Simulation summary

r²SCAN+rVV10 run on CaMgSi2O4(OH)4 [P1, no. 1] finished: volume = 9.3 Å³ per atom
r²SCAN run on NiSbP [Cc, no. 9] finished: volume = 18.9 Å³ per atom
r²SCAN run on Pd3Pb2S2 [Cmcm, no. 63] finished: volume = 21.0 Å³ per atom
r²SCAN run on VMo4SiB2 [I4/mcm, no. 140] finished: volume = 12.2 Å³ per atom